Computed values

CsNdS2 in P63/mmc, +3% biaxial strain in the (0001) plane by PBEsol+SOC → magnetic moment per atom 0.74 μB per atom